First-principles data

Within r²SCAN, monoclinic InAl2ScO6 (Cm, No. 8) is found to have a density of 4.641 g/cm³, a mean distance to the nearest neighbour of 1.895 Å, a lattice constant a of 11.80 Å, a lattice constant b of 3.061 Å, a lattice constant c of 6.423 Å and a β of the conventional cell of 107.2 °.
The (11-20) surface plane of trigonal WTaCO (P3m1, No. 156) (7.6 Å thick film) was studied in PBE, where its work function equals 4.18 eV.
Within PBEsol, the (010) surface of SnGeTe2 (Cm) (8.6 Å film) is found to have a mean distance to the nearest neighbour of 2.821 Å, a distance between the film's outermost nuclei of 6.650 Å and a shortest distance between two atoms of 2.765 Å.
The (111) surface plane of L12 trinickel silicide (8.1 Å thick film) was studied in LDA, where its density of states within about 0.2 eV of the Fermi level equals 1.028 states/eV per atom.